Within r²SCAN+rVV10//rev-vdW-DF2, CH3NC(CH3)NCH2 adsorbed on the (010) surface of NiSi with mixed Ni/Si termination (lattice parameters b < a < c) (remark: the same calculation in rev-vdW-DF2 missed its lab check on binding energies) is found to have a G_ads (harmonic), 10 Pa, 200 °C of -2.78 eV, a G_ads (harmonic), 10 Pa, 300 °C of -2.46 eV and a G_ads (harmonic), 10 Pa, 400 °C of -2.14 eV. A Cd substitutional on Zr (CdZr) in ordered Hf0.5Zr0.5O2 (No. 2) (ordered phase of the alloy) was studied in r²SCAN, where its Bader charge of the Cd atom in charge state -2 equals 1.37 e. Within HSE06 on r²SCAN geometries, a Ga atom (bonded to 4 O; 3.20 Å from the defect) at interstitial H (charge +1; as a hydroxyl; nearest metals Ga at 2.4 Å, Zn at 2.6 Å, Zn at 2.9 Å, Ga at 3.2 Å and Zn at 3.2 Å) in amorphous Ga-Zn mixed oxide with a molar Ga-to-Zn ratio of 1:1 (remark: such values missed their lab check; a learned potential made the glass; includes a lasting rearrangement of the glass) is found to have a NQCC C_Q for Ga-71 of 18.0 MHz. The band of the C-H stretch of CH bonded to three Si (one mode per cell) at the reacting site after the step AsH3(g) → AsH2* + H* (at the two atoms of one dimer (bare Si and bare C)) on bare Si(001)-2×1 (cell area 2.4 nm²) was studied in rev-vdW-DF2 (remark: the product may have lower forms), where its vibrational frequency in the harmonic approximation equals 2923 cm⁻¹.